Task: estimate the DFT (r2SCAN) result for ZrPdZn2 [Pmmn].
Answer: interband part of Im ε(ω) at a photon energy of 3 eV 11 and interband part of Im ε(ω) at a photon energy of 5 eV 14

Q: What does DFT (r2SCAN) give for Ga4 Pd5 Pt4 [#87]?
A: The ρ × λ (worst axis) is 16.4 ×10⁻¹⁶ Ω m².

Q: What does DFT (r2SCAN) give for Ca3MgO [Pm-3m]?
A: The intensity reflection coefficient at 450 nm is 50 %, the intensity reflection coefficient at 550 nm is 38 %, the intensity reflection coefficient at 633 nm is 38 % and the intensity reflection coefficient at 650 nm is 37 %.

Q: What does DFT (r2SCAN) give for Ru1 Sc3 Zn8 [#160]?
A: The shear modulus G is 66.2 GPa, the Young's modulus is 163 GPa, the Poisson coefficient is 0.23, the ρ_calc is 6.78 g/cm3, the bulk modulus (K) is 102 GPa and the universal elastic anisotropy (AU) is 0.02.

Q: What does r2SCAN+rVV10 give for C9H14CdKN3O10 [#2]?
A: The effective mass of holes at 9° to the ac-plane normal is 14 m₀.

Q: What does r2SCAN+rVV10 shifted to the HSE06 gap give for C8H9CuN5O3S [#2]?
A: The refractive index n (λ → ∞) is 1.97, the high-frequency dielectric constant ε∞ is 3.90, the real part of the complex refractive index at 589 nm is 2.13, the long-wavelength birefringence is 0.603, the Δn at 589 nm is 0.804 and the photon energy hν at the 1 per micron onset of direct absorption is 2.65 eV.

Q: What does r2SCAN+rVV10 give for Cd3In2Cl8 [C2/m]?
A: The dE_g/dP is -110 meV/GPa, the computed slope of Eg versus the natural logarithm of volume is 2.32 eV, the computed derivative of the smallest direct gap with respect to ln V is 2.48 eV and the bulk modulus (K) is 21.1 GPa.

Task: estimate the DFT (r2SCAN) result for P2 S1 Y3 [#71].
Answer: cell volume per atom 22.3 A^3/atom